First-principles data

We ran MACE-MPA-0+D3(BJ) (machine-learned potential) on Cd5Hg3SSeTe6 [P1] and found that its formation energy is -0.30 eV/atom. We ran GGA-PBEsol on Y3Ga2InN6 (yttrium gallium indium nitride) [Cm] and found that its hole mass (harmonic mean over directions) is 0.572 m_e.